DFT results

At the r²SCAN level, interstitial B at the coincidence interface of NiAl(110) with Ta-terminated WC-type TaN(0001) (one solute atom per 1.51 nm², matched at 13:20 surface cells, rotated by 16.1°, TaN strained by 1.5% and -0.6%) (remark: this method missed its lab check; an idealized interface, with no sites tried inside the TaN; the host has moments that may be an artifact; the conductor would break within itself first) shows a Rice-Wang change in the work of separation per solute atom (negative if embrittling) (solute on the TaN fracture surface) of 0.16 eV and a change in the work of separation per area (solute on the TaN fracture surface) of 0.02 J/m².

According to r²SCAN, Zr segregated at the Σ9 (221)[1-10] symmetric tilt grain boundary in fcc Cu (solute coverage of one atom per 0.77 nm²) (remark: only its sign was checked against measurements) has a Rice-Wang change in the work of separation per solute atom (negative if embrittling) (solute left where the cleavage finds it) of 0.49 eV and a change in the work of separation per area (solute left where the cleavage finds it) of 0.10 J/m².

According to r²SCAN, Si-site Cl at the (131) twin boundary in the C54 phase of TiSi2 (one solute atom per 0.73 nm², Miller indices for the setting with short a, intermediate b and long c) (remark: not checked against measurements) has a Rice-Wang change in the work of separation per solute atom (negative if embrittling) (solute left where the cleavage finds it) of -2.81 eV, a change in the work of separation per area (solute left where the cleavage finds it) of -0.62 J/m² and a free-surface segregation energy from a substitutional site in bulk TiSi2 (negative if bound) (solute left where the cleavage finds it) of -3.17 eV.

At the r²SCAN level, interstitial N in the Σ11 (113)[1-10] symmetric tilt GB of CaF2-structured NiSi2 (solute coverage of one atom per 0.72 nm²) (remark: not checked against measurements) shows a Rice-Wang change in the work of separation per solute atom (negative if embrittling) (solute left where the cleavage finds it) of -0.52 eV, a change in the work of separation per area (solute left where the cleavage finds it) of -0.12 J/m² and a free-surface segregation energy from an interstitial site in bulk NiSi2 (negative if bound) (solute left where the cleavage finds it) of -2.27 eV.

At the RPBE level, Mo-doped Σ9 (114)[1-10] symmetric tilt grain boundary in bcc W (solute coverage of one atom per 0.85 nm²) (remark: only its sign in r2SCAN was checked against measurements) shows a Rice-Wang change in the work of separation per solute atom (negative if embrittling) (solute at its most stable site on either fracture surface) of -0.30 eV.

According to RPBE, H at the coincidence interface of Ir(111) with TiN(001) (one solute atom per 1.02 nm², matched at 16:11 surface cells, rotated by 4.3°, TiN strained by 3.6% and 0.3%) (remark: the same calculation in r2SCAN missed its lab check; an idealized interface, with no sites tried inside the TiN) has a Rice-Wang change in the work of separation per solute atom (negative if embrittling) (solute on the Ir fracture surface) of -0.67 eV.

According to r²SCAN, Ti at the Σ13 symmetric tilt grain boundary of bcc Mo with boundary plane (431) and tilt axis [-111] (solute coverage of one atom per 1.01 nm²) (remark: only its sign was checked against measurements) has a Rice-Wang change in the work of separation per solute atom (negative if embrittling) (solute at its most stable site on either fracture surface) of -0.07 eV and a change in the work of separation per area (solute at its most stable site on either fracture surface) of -0.01 J/m².

According to r²SCAN, W at the (11-23)[1-100] symmetric tilt grain boundary in hcp Ru (one solute atom per 0.83 nm²) (remark: only its sign was checked against measurements; the host has moments that may be an artifact) has a Rice-Wang change in the work of separation per solute atom (negative if embrittling) (solute at its most stable site on either fracture surface) of 0.00 eV and a change in the work of separation per area (solute at its most stable site on either fracture surface) of 0.00 J/m².

According to PBEsol, O at the coincidence interface of Ru(0001) with N-terminated WC-type TaN(0001) (one solute atom per 1.01 nm², matched at 16:13 surface cells, rotated by 13.9°, TaN strained by 2.2% and 2.2%) (remark: the same calculation in r2SCAN missed its lab check; an idealized interface, with no sites tried inside the TaN; the fracture surfaces are metastable) has a Rice-Wang change in the work of separation per solute atom (negative if embrittling) (solute on the Ru fracture surface) of -2.34 eV.

At the r²SCAN level, the (101)[010] symmetric tilt GB of θ-CuAl2 with an interstitial B solute (solute coverage of one atom per 0.92 nm²) (remark: not checked against measurements; a lower structure of the clean boundary exists) shows a Rice-Wang change in the work of separation per solute atom (negative if embrittling) (solute at its most stable site on either fracture surface) of 0.00 eV, a change in the work of separation per area (solute at its most stable site on either fracture surface) of 0.00 J/m² and a free-surface segregation energy from an interstitial site in bulk CuAl2 (negative if bound) (solute at its most stable site on either fracture surface) of -0.40 eV.

According to r2SCAN+rVV10, O at the coincidence interface of Ir(111) with two sheets of graphene (a single solute atom per 0.83 nm², 13:16 in-plane cell ratio, misoriented by 13.9°, graphene strained -0.5%/-0.5%) (remark: the same calculation in r2SCAN missed its lab check; an idealized interface, with no sites tried inside the graphene) has a Rice-Wang change in the work of separation per solute atom (negative if embrittling) (solute on the graphene fracture surface) of 2.88 eV and a change in the work of separation per area (solute on the graphene fracture surface) of 0.56 J/m².

At the r²SCAN level, Al at the coincidence interface of Rh(111) with Al-terminated α-Al2O3(0001) (area per solute 0.75 nm², supercell with 3:1 surface cells, rotation angle 30°, in-plane strains in Al2O3 of -2.2% and -2.2%) (remark: this method missed its lab check; an idealized interface, with no sites tried inside the Al2O3; the cell's two interfaces act on each other across the thin layer; the host has moments that may be an artifact) shows a Rice-Wang change in the work of separation per solute atom (negative if embrittling) (solute on the Rh fracture surface) of 0.08 eV and a change in the work of separation per area (solute on the Rh fracture surface) of 0.02 J/m².

According to r²SCAN, interstitial fluorine at the (114)/[1-10] symmetric tilt boundary in MoSi2 (C11b structure) (solute coverage of one atom per 0.81 nm²) (remark: not checked against measurements; the host has moments that may be an artifact; the fracture surfaces are metastable) has a Rice-Wang change in the work of separation per solute atom (negative if embrittling) (solute at its most stable site on either fracture surface) of -3.56 eV, a change in the work of separation per area (solute at its most stable site on either fracture surface) of -0.70 J/m² and a free-surface segregation energy from an interstitial site in bulk MoSi2 (negative if bound) (solute at its most stable site on either fracture surface) of -6.99 eV.

According to RPBE, Ag at the Cu(001)/TiN(001) coincidence interface (area per solute 0.83 nm², supercell with 13:9 surface cells, rotation angle 33.7°, in-plane strains in TiN of 1.5% and 1.5%) (remark: the same calculation in r2SCAN missed its lab check; an idealized interface, with no sites tried inside the TiN) has a Rice-Wang change in the work of separation per solute atom (negative if embrittling) (solute on the TiN fracture surface) of 1.28 eV.

According to r²SCAN, H at the coincidence interface of Mo(110) with Ta-terminated WC-type TaN(0001) (one solute atom per 1.05 nm², matched at 15:14 surface cells, rotated by 0.4°, TaN strained by 1.4% and -0.7%) (remark: this method missed its lab check; an idealized interface, with no sites tried inside the TaN; the host has moments that may be an artifact) has a Rice-Wang change in the work of separation per solute atom (negative if embrittling) (solute on the TaN fracture surface) of -1.25 eV and a change in the work of separation per area (solute on the TaN fracture surface) of -0.19 J/m².

According to RPBE, interstitial O at the coincidence interface of RuAl(110) with N-terminated TiN(111) (one solute atom per 1.64 nm², matched at 13:21 surface cells, rotated by 11.3°, TiN strained by 1.7% and -1.2%) (remark: the same calculation in r2SCAN missed its lab check; an idealized interface, with no sites tried inside the TiN) has a Rice-Wang change in the work of separation per solute atom (negative if embrittling) (solute on the RuAl fracture surface) of -1.81 eV.

At the r²SCAN level, Bi at the Σ5 (310)[001] symmetric tilt grain boundary in fcc Au (one solute atom per 0.54 nm²) (remark: only its sign was checked against measurements) shows a Rice-Wang change in the work of separation per solute atom (negative if embrittling) (solute at its most stable site on either fracture surface) of -0.79 eV and a change in the work of separation per area (solute at its most stable site on either fracture surface) of -0.24 J/m².

At the RPBE level, S substituting for Si at the coincidence interface of C54 TiSi2(001) with Ru(0001) (one solute atom per 0.79 nm², matched at 1:3 surface cells, rotated by 29.9°, Ru strained by 2% and 1.4%, with a the shortest axis and c the longest) (remark: the same calculation in r2SCAN missed its lab check; an idealized interface, with no sites tried inside the Ru; the conductor would break within itself first) shows a Rice-Wang change in the work of separation per solute atom (negative if embrittling) (solute on the TiSi2 fracture surface) of -1.42 eV.

At the r²SCAN level, carbon incorporated interstitially at the coincidence phase boundary between (111)-oriented Al3Sc and N-terminated, (111)-oriented TiN (area per solute 0.87 nm², supercell with 1:4 surface cells, rotation angle 0°, in-plane strains in TiN of -3.4% and -3.4%) (remark: this method missed its lab check; an idealized interface, with no sites tried inside the TiN; the conductor would break within itself first) shows a Rice-Wang change in the work of separation per solute atom (negative if embrittling) (solute on the Al3Sc fracture surface) of -0.76 eV and a change in the work of separation per area (solute on the Al3Sc fracture surface) of -0.14 J/m².

According to PBEsol, Ti at the Mo(001)/TiN(001) coincidence interface (area per solute 0.79 nm², supercell with 8:9 surface cells, rotation angle 45°, in-plane strains in TiN of -0.7% and -0.7%) (remark: the same calculation in r2SCAN missed its lab check; an idealized interface, with no sites tried inside the TiN) has a Rice-Wang change in the work of separation per solute atom (negative if embrittling) (solute on the Mo fracture surface) of -0.03 eV.

According to r²SCAN, As-for-Si substitution at the Σ5 (310)[001] STGB of fluorite CoSi2 (solute coverage of one atom per 0.89 nm²) (remark: not checked against measurements; the host has moments that may be an artifact; the fracture surfaces are metastable) has a Rice-Wang change in the work of separation per solute atom (negative if embrittling) (solute at its most stable site on either fracture surface) of -1.20 eV, a change in the work of separation per area (solute at its most stable site on either fracture surface) of -0.22 J/m² and a free-surface segregation energy from a substitutional site in bulk CoSi2 (negative if bound) (solute at its most stable site on either fracture surface) of -1.93 eV.

According to r²SCAN, interstitial C at the coincidence interface of NiAl(110) with Ru(0001) (one solute atom per 0.93 nm², matched at 8:15 surface cells, rotated by 30°, Ru strained by -0.2% and -2.2%) (remark: this method missed its lab check; an idealized interface, with no sites tried inside the Ru; the conductor would break within itself first) has a Rice-Wang change in the work of separation per solute atom (negative if embrittling) (solute on the Ru fracture surface) of -0.53 eV and a change in the work of separation per area (solute on the Ru fracture surface) of -0.09 J/m².

At the PBEsol level, Cl→Ir substitution (Cl in place of Ir) at the Σ3 (112)[1-10] symmetric tilt GB in CsCl-structure IrAl (solute coverage of one atom per 0.88 nm²) (remark: not checked against measurements) shows a Rice-Wang change in the work of separation per solute atom (negative if embrittling) (solute at its most stable site on either fracture surface) of -4.95 eV.

According to r²SCAN, W at the Rh/TiN coincidence phase boundary with (111) planes facing each other and N-terminated TiN (area per solute 1.00 nm², supercell with 16:13 surface cells, rotation angle 13.9°, in-plane strains in TiN of -0.4% and -0.4%) (remark: this method missed its lab check; an idealized interface, with no sites tried inside the TiN; the host has moments that may be an artifact) has a Rice-Wang change in the work of separation per solute atom (negative if embrittling) (solute on the TiN fracture surface) of 1.05 eV and a change in the work of separation per area (solute on the TiN fracture surface) of 0.17 J/m².

According to RPBE, substitutional Ta on the Al site at the Σ5 (210)[001] symmetric tilt grain boundary in L1₂-ordered Al3Sc (solute coverage of one atom per 1.12 nm²) (remark: not checked against measurements) has a Rice-Wang change in the work of separation per solute atom (negative if embrittling) (solute at its most stable site on either fracture surface) of 0.32 eV.

At the PBEsol level, H segregant at the coincidence interface between Mo(110) and β-Si3N4(0001) (area per solute 1.05 nm², supercell with 15:2 surface cells, rotation angle 19.5°, in-plane strains in Si3N4 of 3.6% and 1.5%) (remark: the same calculation in r2SCAN missed its lab check; an idealized interface, with no sites tried inside the Si3N4; the fracture surfaces are metastable) shows a Rice-Wang change in the work of separation per solute atom (negative if embrittling) (solute on the Mo fracture surface) of -0.32 eV.

At the RPBE level, Si substituting for Al at the Σ9 (221)[1-10] symmetric tilt grain boundary in CsCl-type RuAl (one solute atom per 0.80 nm²) (remark: not checked against measurements) shows a Rice-Wang change in the work of separation per solute atom (negative if embrittling) (solute left where the cleavage finds it) of 0.23 eV.

According to r²SCAN, N at the Rh(111)/α-quartz SiO2(0001) coincidence interface with O-terminated SiO2 (area per solute 0.81 nm², supercell with 13:4 surface cells, rotation angle 13.9°, in-plane strains in SiO2 of -1.5% and -1.5%) (remark: this method missed its lab check; an idealized interface, with no sites tried inside the SiO2; the host has moments that may be an artifact; the fracture surfaces are metastable; the bare oxygen-rich face may have a lower form) has a Rice-Wang change in the work of separation per solute atom (negative if embrittling) (solute on the Rh fracture surface) of -1.25 eV and a change in the work of separation per area (solute on the Rh fracture surface) of -0.25 J/m².

At the RPBE level, Cu at the coincidence interface of Rh(111) with bcc Ta(110) (one solute atom per 0.75 nm², matched at 6:5 surface cells, rotated by 19.5°, Ta strained by -0.4% and -2.4%) (remark: the same calculation in r2SCAN missed its lab check; an idealized interface, with no sites tried inside the Ta; the conductor would break within itself first) shows a Rice-Wang change in the work of separation per solute atom (negative if embrittling) (solute on the Rh fracture surface) of -0.21 eV.

At the PBEsol level, Ru at the coincidence interface of Cu(111) with N-terminated wurtzite AlN(000-1) (one solute atom per 0.72 nm², matched at 13:9 surface cells, rotated by 13.9°, AlN strained by -2.2% and -2.2%) (remark: the same calculation in r2SCAN missed its lab check; an idealized interface, with no sites tried inside the AlN; the fracture surfaces are metastable; a lower, rearranged form isn't counted; the conductor would break within itself first; includes a transfer of charge that parted faces wouldn't have) shows a Rice-Wang change in the work of separation per solute atom (negative if embrittling) (solute on the AlN fracture surface) of -1.23 eV.

According to RPBE, Ru at the coincidence interface of Cu(111) with bcc Ta(110) (area per solute 0.78 nm², surface cell ratio 14:10, relative rotation 10.2°, residual Ta strain 3.1% / -2.7%) (remark: the same calculation in r2SCAN missed its lab check; an idealized interface, with no sites tried inside the Ta; the conductor would break within itself first) has a Rice-Wang change in the work of separation per solute atom (negative if embrittling) (solute on the Ta fracture surface) of -0.14 eV.

According to RPBE, C at the fcc Rh Σ5 (210)[001] symmetric tilt GB (solute coverage of one atom per 0.81 nm²) (remark: only its sign in r2SCAN was checked against measurements) has a Rice-Wang change in the work of separation per solute atom (negative if embrittling) (solute at its most stable site on either fracture surface) of -0.27 eV.